Simulation summary

rev-vdW-DF2 predicts that the iridium (211) surface with adsorbed C₂H₄ (1.09 nm² cell) has a work function Φ at 3.7 nm⁻² of 4.49 eV, an average QTAIM (Bader) charge per adsorbate at 3.7 nm⁻² of -0.12 e, a work function Φ at 5.5 nm⁻² of 4.47 eV, an average QTAIM (Bader) charge per adsorbate at 5.5 nm⁻² of -0.19 e, a work function Φ at 6.4 nm⁻² of 4.39 eV and an average QTAIM (Bader) charge per adsorbate at 6.4 nm⁻² of -0.20 e.
ωB97X-D3(BJ) gives the gas-phase abstraction ZnCl2 + SiH3 → ZnCl + SiH3Cl a Zn Hirshfeld charge (first product) of 0.33 e, a length of the newly formed Si–Cl bond in the second product of 2.05 Å, a Mayer bond order of the second product's new silicon–chlorine bond of 1.13 and a Hirshfeld partial charge q(Si) in the second product of 0.34 e.
ωB97X-D3(BJ) gives gaseous SnCl3I⁺ (doublet, cation of: trichloroiodotin) a maximum Cl-Sn-I angle of 105 degrees.
PBE0-D3(BJ) on r²SCAN+rVV10 geometries predicts that one NH3 molecule in hydrogenated amorphous silicon carbon nitride (SiCN:H) with 21 at.% H (model composition Si₄₆N₃₂C₂₆H₂₈) (at one cell's lowest site, centred 1.89 Å from the nearest atom of the undisturbed glass, closest contact H to H 1.30 Å) (remark: not checked against measurements; the glass is a bond-switching model; bonds of the glass change; for the intact gas, which may also react with the glass) has an energy of solution from the gas phase (negative if energetically favourable) of -0.57 eV.
r²SCAN+rVV10 gives Ca-doped rock-salt MgO (1 Ca replacing Mg in 16 formula units) (stress-free) (remark: not checked against measurements) an energy relative to 0.937 rock-salt MgO + 0.063 rock-salt CaO of 64.2 meV per formula unit.
harmonic transition-state theory on optB88-vdW//rev-vdW-DF2 predicts that CHCHCC* dissociation to CCHCC* + H* on Si-terminated PtSi(011) (cell axes ordered b < a < c) (remark: the same calculation in rev-vdW-DF2 missed its lab check on barriers) has a base-10 logarithm of the forward reaction rate constant in s⁻¹ at 200 °C of -5.7, a base-10 logarithm of the forward reaction rate constant in s⁻¹ at 300 °C of -2.5, a base-10 logarithm of the forward reaction rate constant in s⁻¹ at 400 °C of -0.2 and a log10 of the reverse rate coefficient in s⁻¹ per surface site at 300 °C, for unit coverages of the reacting species of 3.6.
transition-state theory on HSE06-D3(BJ)//r²SCAN+rVV10 predicts that the reaction Si-H* + Hf(NEtMe)4 → Si-Hf(NEtMe)3* + HNEtMe (Hf(NEtMe)4 = tetrakis(ethylmethylamido)hafnium) on Si(100) (2×1) reconstructed surface with every dimer atom capped by one H (1.18 nm² cell, gas at 10 Pa) (remark: r2SCAN+rVV10 missed its lab check on sticking probabilities; crowded by its periodic images) has an Arrhenius activation energy for reaction from the adsorbed state (250 °C) of 0.55 eV, a decadic logarithm of the rate coefficient in s⁻¹ for reaction out of the adsorbed state at 250 °C of 7.5 and a log10 of the reaction probability at 250 °C of -4.0.
r²SCAN+rVV10 with PBEsol's Born charges and ε∞ gives a (001)-oriented rock-salt SrO/BaO superlattice (2 and 2 cation planes in turn, stress-free, space group P4/nmm, pseudocubic axes a ≤ b, single domain at 0 K and fixed strain) (remark: not checked against measurements) a dielectric constant κ normal to the layers, averaged over the field range ±1 MV/cm of 27.6, a field-induced out-of-plane polarization at 1 MV/cm of 2.35 μC/cm² and a volumetric energy density on charging to 1 MV cm⁻¹ perpendicular to the layer planes of 1.17 J/cm³.
r²SCAN on r²SCAN+rVV10 geometries predicts that a surface Cu atom (bonded to 9 Cu, and to C of the adsorbate; level with the adsorbate-free surface's top heavy atom; one of 3 alike) beside reacted (3-dimethylaminopropyl)dimethylindium (split into C6H15InN (on Cu) and CH3 (on Cu)) on bare Cu(111) (coverage 1.14 per nm²) (remark: other products may be lower) has an initial-state Bader charge of Cu (no core hole) of 0.12 e, a Q_Bader of Cu (final state, incl. core-hole charge) of 0.62 e and a peak-to-peak variation of the initial-state copper 2p3/2 shift among like atoms of 0.11 eV.
transition-state theory on PBEsol with r²SCAN+rVV10's prefactor gives a single cobalt adatom on Ru(0001) whose surface layer is a quarter Ta (remark: not checked against measurements; the added element's arrangement is assumed) a hopping rate per path in the easiest direction at 25 °C of 330 s⁻¹, a hopping rate per path in the easiest direction at 100 °C of 34000 s⁻¹, a hopping rate per path in the easiest direction at 250 °C of 6.5e+06 s⁻¹ and a hopping rate per path in the easiest direction at 400 °C of 1.2e+08 s⁻¹.
HSE06 on r²SCAN+rVV10 geometries gives charge-compensated Al/Ga co-doped polar orthorhombic ZrO₂ (Pca2_1) with Al on 3.12% and Ga on 3.12% of cation sites and vacancies on 1.56% of O sites (stress-free, one quasi-random Zr30AlGaO63 cell, uniform polarization reversal with oxygen crossing the cation planes, through Pbcm) a calculated energy band gap (at the transition state) of 5.01 eV.
rev-vdW-DF2 gives the reaction Nb(N(CH3)2)5(g) + 2 SiH4(g) → NbSi2(s) + 5 CH3NCH2(g) + 13/2 H2(g) (remark: this method missed its lab check, putting depositions too far uphill) a ΔE_elec of reaction of 4.53 eV, a ΔG_rxn (200 °C, each gas at 1 bar) of -2.09 eV, a ΔG_rxn (300 °C, each gas at 1 bar) of -3.27 eV and a ΔG_rxn (400 °C, each gas at 1 bar) of -4.46 eV.
LAK + Boltzmann transport with a constant mean free path gives W₂CoB₂ (space group #71) (r2SCAN structure, axes a < b < c) (remark: not checked against measurements) a transverse orbital magnetoresistance Δρ/ρ at Bλ = 100 T nm (averaged over three axes) of 1.1 %, a transverse orbital magnetoresistance Δρ/ρ at Bλ = 1000 T nm (averaged over three axes) of 34 %, a longitudinal orbital MR (three-axis average, field × mean free path = 100 T nm) of 0.44 % and a longitudinal orbital MR (three-axis average, field × mean free path = 1000 T nm) of 14 %.
r²SCAN+rVV10//rev-vdW-DF2 predicts that the surface step AlH₂(N(CH₃)₃)* → AlH(N(CH₃)₃)* + H* on the Al-terminated Al₃Ta(110) surface (remark: the same calculation in rev-vdW-DF2 missed its lab check; the saddle is mainly another motion than the bond's breaking; the top lies below the separated reactants or products) has an activation barrier relative to the adsorbed reactant of 0.55 eV.
r²SCAN+rVV10 gives a free-standing (110) film of 5 cation layers cut from cubic (Fm-3m) HfO2 (bare, held to its symmetry) (remark: not checked against measurements; keeps its phase only while its symmetry is held) a surface formation energy (mean of both faces) of 1.99 J/m², a ΔE vs. bulk monoclinic (P21/c) of 1095.1 meV per cation, an energy relative to the most stable structure found for this film of 109 meV per cation and an absolute vacuum-level difference between the two surfaces of 0.00 eV.
RPBE//rev-vdW-DF2 gives TaNBr₂* → TaBr₂* + N* on ε-TaN(101̄1) (N-terminated) (remark: this method puts whole depositions too far uphill) an energy of reaction with all species adsorbed separately of 1.11 eV.
scalar-relativistic r²SCAN gives a free pair of neutral sodium and arsenic atoms (lowest electronic state found, positive if the As end is positive) a dipole moment with the atoms 1.8 Å apart of -5.56 D, a dipole moment with the atoms 2 Å apart of -6.23 D, a dipole moment with the atoms 2.2 Å apart of -5.94 D and a dipole moment with the atoms 2.4 Å apart of -6.42 D.
r²SCAN with a full core hole predicts that an O atom (neighbours In at 2.14 Å (which has 5 O), In at 2.16 Å (5 O), In at 2.18 Å (5 O), Zn at 2.29 Å (4 O)) in InGaZnO₄ in a low-density amorphous state at 4.75 g/cm³ (defect-free, quenched sample 3, rearranged to a lower form, 1 eV broadening, energy scale calibrated to ZnO's measured peak) (remark: such values missed their lab check; a learned potential made the glass) has an O K-edge XANES onset energy at σ = 0.25 Mb of 531.62 eV, a centroid energy of the O K-edge absorption spectrum between 528 and 548 eV of 537.93 eV, an O K-edge XANES peak energy (peak 1 of 3) of 533.0 eV, an E_peak (O K-edge XAS, 2nd of 3 peaks) of 538.8 eV and a hν at O K-edge XAS peak 3 of 3 of 541.7 eV.
r²SCAN+rVV10 predicts that the reaction Si3H8(g) → Si2H5* + SiH3* (dissociative adsorption; Si2H5 goes to the Ge atom and SiH3 to the Si atom) at the two atoms of one dimer (bare Si and bare Ge) on Si(001)-(2×1) with all other surface sites capped by H (2.36 nm² cell) has an interatomic distance of the newly created Si-Ge bond in the reaction product of 2.39 Å and a Si–Si distance for the bond formed in the reaction, in the product of 2.34 Å.
DFT (PBEsol) predicts that SrPd₅ (space group #191) (remark: not checked against measurements) has an aa component of the squared intraband plasma frequency, (ħω_p,aa)² of 18.9 eV² and a (ħω_p,c)² of 29.6 eV².
HSE06 hybrid DFT gives O-site N in monoclinic ZrO₂ (space group #14) (charge +2, spin 1/2, on the O site with 3 Zr at a mean 2.09 Å, about C1 symmetry, nucleus: O with 1 N at 1.38 Å and 3 Zr at 2.29 to 2.30 Å, 1.38 Å from the atom with the most spin) a ¹⁷O isotropic hyperfine coupling constant of -13.3 MHz, an anisotropic ¹⁷O hyperfine coupling constant b (A∥ = a + 2b) of -23.2 MHz, a ¹⁷O CQ of -11.4 MHz, an EFG asymmetry parameter η of 0.48, a Voronoi spin population of the atom of 0.126 electrons and a Ns↑ − Ns↓ in the atom's PAW sphere of 0.002 electrons.
CCSD(T)//ωB97X-D3(BJ) gives gaseous ZnMe2(NH3) (name: amminedimethylzinc) (remark: not checked against measurements) an IE_v of 8.67 eV and an IE_ad of 7.76 eV.
r2SCAN meta-GGA predicts that a Zn atom (bonded to 5 O; to 4 O without the defect; 2.62 Å from the defect) at interstitial H (charge -1; as a hydroxyl; nearest metals Ga at 2.3 Å, Ga at 2.4 Å, Zn at 2.6 Å, Zn at 2.6 Å and Zn at 2.6 Å) in amorphous In-Ga-Zn oxide (In:Ga:Zn = 2:1:1) (remark: not checked against measurements; a learned potential made the glass; it may ionize in a larger cell; metals trap two of the electrons, and in HSE06 such forms are almost never as stable as charge +1; without the cell's charged background, about 0.2 eV higher per unit of positive charge; with the core hole its sign may differ) has an initial-state Zn 1s core-level binding energy shift relative to the Zn average in the defect-free film of -0.04 eV and a Zn 1s BE shift (initial state only, same atom, defective minus pristine) of -0.21 eV.
transition-state theory on HSE06-D3(BJ)//r²SCAN+rVV10 gives the reaction MoOCl4 → MoOCl3* + Cl* on bare noncrystalline Al₂O₃ (1.11 nm² cell, gas at 10 Pa) (remark: r2SCAN+rVV10 missed its lab check on sticking probabilities; one patch of a glass that a learned potential made; the adsorbed molecule has a nearly broken bond) an Arrhenius activation energy for reaction from the adsorbed state (250 °C) of 1.16 eV and a decadic logarithm of the rate coefficient in s⁻¹ for reaction out of the adsorbed state at 250 °C of 1.7.